Calculated properties

Q: What does DFT (LDA) give for the (10-10) Ti6In2N surface (#164) (20.4 Å film) (remark: doubtful: it includes the strain energy of another functional's geometry)?
A: The surface formation energy is 1.90 J/m².